Compound & Space group & Theory & Remark & Result & experiment \\
\hline
CuRhBr$_6$ & C2/m, #12 & HSE06 & - & calculated E$_g$ 0.00 eV & - \\
W$_3$TeO$_{12}$ & P1, #1 & r2SCAN & - & cell volume per atom 12.6 Å³/atom & - \\
MgNiP$_2$O$_7$ & C2, #5 & r²SCAN+U & - & slope of E$_g$ versus pressure 31.6 meV/GPa; calculated bandgap volume deformation potential α$_V$ -4.38 eV; calculated dE_g^dir/d ln V -4.44 eV; logarithmic derivative of the magnetic moment with respect to volume -0.02; bulk modulus (K) 138 GPa & - \\
ScHfPd$_2$Al$_4$ & Amm2, #38 & r2SCAN & - & modulus of the hafnium nuclear quadrupole coupling e²Qq/h 1051 MHz; highest nuclear quadrupole resonance frequency of hafnium 215 MHz & - \\
FeNi5Al2 & Pbam & r2SCAN & metallic, and in good metals electrons carry most of the heat & B/G ratio 2.17; longitudinal elastic wave velocity (v$_l$) 6.48 km/s; speed of sound (transverse waves) 3.46 km/s; v$_m$ 3.87 km/s; Debye temperature θ$_D$ 514 K; κ$_{ph}$,min 1.5 W/m-K & - \\
Y5Sc4Pd4 & I4/m & r2SCAN & - & largest local spin moment inside an integration sphere 0.13 Bohr magnetons & - \\
CuMoF$_6$ & P$\bar{1}$, #2 & r²SCAN+U & - & hole effective mass at 20° from the normal to the ac plane 4.5 m₀; effective mass of holes at an angle of 10° to [111] 8.9 m₀; effective mass of holes at an angle of 10° to [10$\bar{1}$] 11 m₀ & - \\
KLaSiS$_4$ & P2$_1$/m, #11 & r²SCAN+rVV10 & - & B/G ratio 2.31; longitudinal elastic wave velocity (v$_l$) 3.76 km/s; speed of sound (transverse waves) 1.97 km/s; v$_m$ 2.20 km/s; Debye temperature θ$_D$ 224 K; κ$_{ph}$,min 0.50 W/m-K & - \\
BaZnSi & Pmmm, #47 & r2SCAN & - & bare plasma frequency ω$_{pl}$ 2.17 eV; v$_F$,rms 3.76 ×10⁵ m/s; ρλ 41.9 ×10⁻¹⁶ Ω m²; lowest free-carrier plasma energy 1.74 eV; maximum plasma energy ħω_p 2.73 eV; resistivity scaling figure of merit ρλ for the best axis 28.8 ×10⁻¹⁶ Ω m² & - \\
Tl$_5$Ce$_2$Br$_{12}$ & C2/m, #12 & r²SCAN+U & - & energy above the convex hull 96 meV per atom; ρ 5.08 g cm⁻³ & - \\
Mo$_2$OF$_8$ & C2/m, #12 & r²SCAN+U+rVV10 & - & shortest Mo–F distance 1.81 angstrom; shortest Mo–O distance 1.84 angstrom & - \\
CrTeS & R$\bar{3}$m, #166 & r²SCAN+rVV10 & - & Cr spin moment magnitude (with SOC) 2.62 Bohr magnetons; net spin moment with SOC 2.64 μB per formula unit & - \\
Fe$_3$Si & P6$_3$/mmc, #194 & r2SCAN & - & formation energy -0.16 eV atom⁻¹ & Fe3Si (Fm-3m): formation enthalpy -93.8 kJ/mol, or -0.243 eV/atom (298 K) \\
SrYAgSe$_3$ & Cmcm, #63 & r²SCAN + spin-orbit coupling & - & Δ$_{SO}$ 0.29 eV; VB spin splitting 0.00 meV; α (VB spin splitting) 0.00 eV Å; spin-splitting energy ΔE (CB) 0.00 meV; spin-splitting strength α in the conduction band 0.00 eV Å & - \\
Sc$_6$Ni$_2$Ga & Immm, #71 & r2SCAN & - & average atomic basin volume of scandium from Bader analysis 15.1 Å3; average atomic basin volume of nickel from Bader analysis 25.3 Å3; average atomic basin volume of gallium from Bader analysis 35.2 Å3 & - \\
HoAu$_3$ & Pmmn, #59 & r2SCAN & - & elastic modulus c$_{44}$ 46.8 GPa; elastic modulus c$_{55}$ 19.0 GPa; elastic modulus c$_{66}$ 30.1 GPa & - \\
YAm$_2$O$_6$ & Immm, #71 & r2SCAN & - & bare intraband plasma frequency ħω_p 1.74 eV; lowest of the three principal unscreened plasma energies 1.59 eV; lowest plasmon energy 14.68 eV; total solar absorptance of an opaque surface 73 %; luminous transmittance T$_{lum}$ for a 10 nm thin film 80 %; width of the hyperbolic region 0.00 eV & - \\
BaMn(CO$_3$)$_2$ & R$\bar{3}$, #148 & r²SCAN+U & - & in-plane electron effective mass m*$_{ab}$ 0.91 m₀; m$_e$* along c 1.6 m₀ & - \\
Zr3Co2Ge4 & C2/m & r2SCAN & - & N_4d(E$_F$) of Zr in states/(eV·Zr atom) 0.36; N_3d(E$_F$) of Co in states/(eV·Co atom) 0.40; N_4s(E$_F$) of Ge in states/(eV·Ge atom) 0.010; N_4p(E$_F$) of Ge in states/(eV·Ge atom) 0.075 & - \\
LuTeAt & Pmmn, #59 & r²SCAN shifted to the HSE06 gap + spin-orbit coupling & - & calculated absorption edge offset above E$_g$ 0.88 eV; energy at which direct absorption first reaches 10 per micrometre 2.63 eV; α at 589 nm (direct transitions only) 0.19 per μm; ideal solar cell efficiency for a 0.5 μm thick absorber with direct absorption only 11.0 % & - \\
Dy$_5$Tl$_3$ & P6$_3$/mcm, #193 & r2SCAN & - & perceptual lightness L* 78; CIE a* -1; yellowness (b*) 8; CIELAB chroma C* 8 & - \\
Ce$_5$Si$_3$ & P6$_3$/mcm, #193 & r2SCAN & - & bare plasma frequency ω$_{pl}$ 1.46 eV; v$_F$,rms 1.44 ×10⁵ m/s; ρλ 38.8 ×10⁻¹⁶ Ω m²; lowest free-carrier plasma energy 1.02 eV; maximum plasma energy ħω_p 2.07 eV; resistivity scaling figure of merit ρλ for the best axis 20.6 ×10⁻¹⁶ Ω m² & - \\
KAuCl4 & P21/c & r²SCAN+rVV10 & - & effective mass of holes at 2° to the c-axis 2.1 m₀; m$_h$* (∥ b) 5.6 m₀; m* of holes at 2° from the normal to (100) 21 m₀ & - \\
LiSb3O4I2 & Amm2 & r2SCAN & - & modulus of the oxygen nuclear quadrupole coupling e²Qq/h 4.08 MHz; highest nuclear quadrupole resonance frequency of oxygen 1.20 MHz & - \\